DFT results

rev-vdW-DF2 predicts that Al(N(CH3)2)(acac) adsorbed on Al/Cu-terminated θ-CuAl2(101) (acac: acetylacetonate) has a longest Al-O bond length in the adsorbate of 1.83 Å, a longest C-O bond length in the adsorbate of 1.50 Å, an Al-N bond length of the adsorbed species of 1.96 Å and a longest C-N bond length in the adsorbate of 1.49 Å.